Computed values

We ran ωB97X-D3(BJ) on gaseous TeCl⁻ (singlet, anion of: tellurium monochloride) and found that its net Hirshfeld charge on the Te atom is -0.64 e and its net Hirshfeld charge on the Cl atom is -0.36 e.

When gaseous Te(OH)⁺ (triplet, cation of: hydroxotellurium) is calculated with ωB97X-D3(BJ), the net Hirshfeld charge on the Te atom is 0.94 e, the total Hirshfeld charge on the hydroxido ligand is 0.06 e, the Te Hirshfeld spin population is 1.75 and the unpaired spin population on the hydroxyl ligand from Hirshfeld analysis is 0.25.

When gaseous TeS (name: tellurium monosulfide) is calculated with ωB97X-D3(BJ), the net Hirshfeld charge on the Te atom is 0.15 e, the net Hirshfeld charge on the S atom is -0.15 e, the Te Hirshfeld spin population is 1.19 and the S Hirshfeld spin population is 0.81.

We ran ωB97X-D3(BJ) on gaseous Te(tBu)⁻ (singlet, anion of: (tert-butyl)tellurium) and found that its net Hirshfeld charge on the Te atom is -0.63 e and its Hirshfeld charge q(tBu) is -0.37 e.

When gaseous Te(CF3)⁻ (singlet, anion of: (trifluoromethyl)tellurium) is calculated with ωB97X-D3(BJ), the net Hirshfeld charge on the Te atom is -0.63 e and the Hirshfeld charge of the trifluoromethyl group is -0.37 e.

When gaseous TeCl4⁺ (doublet, cation of: tellurium tetrachloride) is calculated with ωB97X-D3(BJ), the net Hirshfeld charge on the Te atom is 0.75 e, the least positive Hirshfeld charge at a single Cl center is 0.04 e, the Hirshfeld charge of the most positive chlorine atom is 0.08 e, the Te Hirshfeld spin population is 0.21, the minimum Hirshfeld atomic spin population ρs(Cl) is 0.03 and the most positive spin population of an individual chlorine atom from Hirshfeld analysis is 0.36.

We ran ωB97X-D3(BJ) on gaseous TeOF⁻ (singlet, anion of: fluorooxotellurium) and found that its net Hirshfeld charge on the Te atom is -0.07 e, its net Hirshfeld charge on the O atom is -0.57 e and its net Hirshfeld charge on the F atom is -0.35 e.

When gaseous TeMe(SH)⁻ (doublet, anion of: methyl(sulfanyl)tellurium) is calculated with ωB97X-D3(BJ), the net Hirshfeld charge on the Te atom is -0.32 e, the Hirshfeld charge of the methyl ligand is -0.17 e, the SH group Hirshfeld charge is -0.51 e, the Te Hirshfeld spin population is 0.60, the Hirshfeld spin on the Me ligand is 0.03 and the Hirshfeld spin population on the sulfanyl ligand is 0.37.

We ran ωB97X-D3(BJ) on gaseous Te(NH2)2 (name: diamidotellurium) and found that its net Hirshfeld charge on the Te atom is 0.21 e and its q_Hirshfeld per amido ligand is -0.10 e.

We ran ωB97X-D3(BJ) on gaseous Te(vinyl)Cl⁻ (doublet, anion of: chloro(vinyl)tellurium) and found that its net Hirshfeld charge on the Te atom is -0.17 e, its sum of Hirshfeld atomic charges over the vinyl group is -0.25 e, its net Hirshfeld charge on the Cl atom is -0.58 e, its Te Hirshfeld spin population is 0.71, its Hirshfeld spin density on the vinyl ligand is 0.04 and its Cl Hirshfeld spin population is 0.24.

We ran ωB97X-D3(BJ) on gaseous TeCl(OEt)⁺ (doublet, cation of: chloro(ethoxo)tellurium) and found that its net Hirshfeld charge on the Te atom is 0.84 e, its net Hirshfeld charge on the Cl atom is 0.06 e, its ethoxide ligand charge (Hirshfeld) is 0.10 e, its Te Hirshfeld spin population is 0.71, its Cl Hirshfeld spin population is 0.10 and its ethoxy group spin population (Hirshfeld) is 0.19.

We ran ωB97X-D3(BJ) on gaseous TeF4⁻ (doublet, anion of: tellurium tetrafluoride) and found that its net Hirshfeld charge on the Te atom is 0.45 e, its Hirshfeld charge per F atom is -0.36 e, its Te Hirshfeld spin population is 0.70 and its Hirshfeld spin population per F atom is 0.07.